Calculated properties

PBEsol gives Cu<sub>2</sub>TaZr (space group P4mm) ((001) plane strained biaxially by +3%) an average DOS within approximately ±0.4 eV of the Fermi level of 0.963 states/eV per atom, a total energy per atom referenced to zero strain of 5.581 meV per atom and a ⟨σ<sub>∥</sub>⟩ (tension positive) of 2.043 GPa.
revTPSS gives ordered Ta<sub>0.5</sub>Nb<sub>0.5</sub>N (space group Cm) (+1.2% axial strain in the [001] direction) an average DOS within approximately ±0.4 eV of the Fermi level of 0.127 states/eV per atom.
PBEsol gives LiMn<sub>2</sub>O<sub>3</sub> (space group C2/c) (remark: not the ground state) an average DOS within approximately ±0.4 eV of the Fermi level of 0.356 states/eV per atom, a spin polarization around the Fermi energy of -20.09 % and a largest on-site spin moment of 3.632 μB.
PBE gives ordered TiGe<sub>0.5</sub>Si<sub>1.5</sub> (space group C222) (+1.5% [001] uniaxial strain, lateral dimensions fixed) (remark: doubtful: the average over energy may be far from the value at the Fermi level itself, and can even change the other way) an average DOS within approximately ±0.4 eV of the Fermi level of 0.382 states/eV per atom.
PBEsol gives Zr3Ti3C2N4 (space group Cm) (+1% uniaxial strain along [010]) an average DOS within approximately ±0.4 eV of the Fermi level of 0.335 states/eV per atom, a total energy per atom referenced to zero strain of 1.369 meV per atom and a uniaxial stress (tension positive) of 4.125 GPa.
r²SCAN predicts that AlInB2Sb4 (space group P-4m2) (+1% biaxial strain in the (110) plane) has an average DOS within approximately ±0.4 eV of the Fermi level of 0.103 states/eV per atom.
PBEsol predicts that CoGa<sub>3</sub> (space group P4<sub>2</sub>/mnm) (remark: doubtful: the average over energy may be far from the value at the Fermi level itself, and can even change the other way) has an average DOS within approximately ±0.4 eV of the Fermi level of 0.344 states/eV per atom.
LAK gives HfN<sub>6</sub>Ti<sub>2</sub>W<sub>3</sub> (space group P3m1) an average DOS within approximately ±0.4 eV of the Fermi level of 0.353 states/eV per atom.
PBE gives Li6SiWSe8 (space group P-42m) an average DOS within approximately ±0.4 eV of the Fermi level of 0.472 states/eV per atom.
LDA gives InB3N4 (space group C2/m) (on the lattice of GaB3N4) an average DOS within approximately ±0.4 eV of the Fermi level of 0.092 states/eV per atom.
PBEsol gives PbSe<sub>8</sub>Sn<sub>3</sub> (space group Cmmm) an average DOS within approximately ±0.4 eV of the Fermi level of 0.506 states/eV per atom.
PBE+D3(BJ) predicts that InBN2 (space group R3) (remark: doubtful) has an average DOS within approximately ±0.4 eV of the Fermi level of 0.070 states/eV per atom.
optB88-vdW predicts that N<sub>8</sub>VZr<sub>7</sub> (space group P-3m1) (cell parameters taken from VMo<sub>7</sub>N<sub>8</sub>) has an average DOS within approximately ±0.4 eV of the Fermi level of 0.416 states/eV per atom, a spin polarization around the Fermi energy of 1.52 % and a largest on-site spin moment of 0.789 μB.
r²SCAN gives Ti3MoAl8 (space group Amm2) (-1.5% uniaxial strain along [100]) an average DOS within approximately ±0.4 eV of the Fermi level of 0.497 states/eV per atom, a total energy per atom referenced to zero strain of 2.012 meV per atom and a uniaxial stress (tension positive) of -2.655 GPa.
LDA predicts that V2AlO4 (space group Fd-3m) (+6.75% shear strain between [110] and [001]) has an average DOS within approximately ±0.4 eV of the Fermi level of 0.607 states/eV per atom, a total energy per atom referenced to zero strain of 10.28 meV per atom and a shearing stress (τ) of 5.222 GPa.
LDA gives C<sub>5</sub>Hf<sub>2</sub>Mo<sub>2</sub>Nb<sub>2</sub> (space group Cm) ((001) plane strained biaxially by -1.6%) an average DOS within approximately ±0.4 eV of the Fermi level of 0.351 states/eV per atom.
PBE gives CuTe<sub>2</sub>Zn (space group P4/mmm) an average DOS within approximately ±0.4 eV of the Fermi level of 0.464 states/eV per atom.
LDA gives AuVTe₂ (space group P-3m1) (remark: not the ground state) an average DOS within approximately ±0.4 eV of the Fermi level of 0.894 states/eV per atom and a largest on-site spin moment of 2.063 μB.
PBE gives Ti3NbCo8 (space group R3m) an average DOS within approximately ±0.4 eV of the Fermi level of 1.411 states/eV per atom.
WC gives RuCo₂PtSi₈ (space group R3m) an average DOS within approximately ±0.4 eV of the Fermi level of 0.345 states/eV per atom.
PBE predicts that Nb<sub>3</sub>O<sub>8</sub>W (space group P2/m) (under 20 GPa) has an average DOS within approximately ±0.4 eV of the Fermi level of 0.397 states/eV per atom.
PBEsol gives C<sub>6</sub>Ta<sub>2</sub>Ti<sub>2</sub>VZr (space group P3m1) an average DOS within approximately ±0.4 eV of the Fermi level of 0.312 states/eV per atom.
optB86b-vdW predicts that B<sub>2</sub>InSb<sub>3</sub> (space group P-6m2) has an average DOS within approximately ±0.4 eV of the Fermi level of 0.338 states/eV per atom.
r²SCAN predicts that NbO<sub>4</sub>Ru (space group P2<sub>1</sub>/c) has an average DOS within approximately ±0.4 eV of the Fermi level of 0.226 states/eV per atom and a ΔE (vs. Cmmm phase) of -47.81 meV per atom.
PBEsol gives VPt2Si3 (space group Pmc21) (+2.4% biaxial strain in the (001) plane) an average DOS within approximately ±0.4 eV of the Fermi level of 0.387 states/eV per atom, a total energy per atom referenced to zero strain of 17.02 meV per atom and a ⟨σ<sub>∥</sub>⟩ (tension positive) of 7.883 GPa.
LDA gives N<sub>5</sub>Ti<sub>8</sub> (space group P-4m2) ((100) plane strained biaxially by +1.5%) an average DOS within approximately ±0.4 eV of the Fermi level of 0.569 states/eV per atom.
LDA predicts that WSn₂ReS₈ (space group P3m1) has an average DOS within approximately ±0.4 eV of the Fermi level of 0.237 states/eV per atom.
r²SCAN gives C<sub>2</sub>HfTa (space group Cm) (-3% biaxial strain in (001), no Poisson relaxation) an average DOS within approximately ±0.4 eV of the Fermi level of 0.231 states/eV per atom and a ⟨σ<sub>∥</sub>⟩ (tension positive) of -26.48 GPa.
PBE predicts that BiMg<sub>14</sub>Si (space group Amm2) (+1.5% biaxial strain in (001), no Poisson relaxation) has an average DOS within approximately ±0.4 eV of the Fermi level of 0.435 states/eV per atom, a total energy per atom referenced to zero strain of 2.791 meV per atom and a ⟨σ<sub>∥</sub>⟩ (tension positive) of 1.298 GPa.
PBE+D3(BJ) gives NbS<sub>4</sub>Te<sub>4</sub>W<sub>3</sub> (space group Pm) ((010) plane strained biaxially by +2.4%) an average DOS within approximately ±0.4 eV of the Fermi level of 0.345 states/eV per atom, a total energy per atom referenced to zero strain of 6.535 meV per atom and a ⟨σ<sub>∥</sub>⟩ (tension positive) of 2.001 GPa.
PW91 gives spinel AgIn<sub>5</sub>S<sub>8</sub> (remark: doubtful) an average DOS within approximately ±0.4 eV of the Fermi level of 0.050 states/eV per atom.
PBE predicts that cohenite (iron carbide) (+1% axial strain in the [001] direction) has an average DOS within approximately ±0.4 eV of the Fermi level of 0.859 states/eV per atom, a spin polarization around the Fermi energy of -20.74 %, a largest on-site spin moment of 2.001 μB, a total energy per atom referenced to zero strain of 0.532 meV per atom and a uniaxial stress (tension positive) of 2.070 GPa.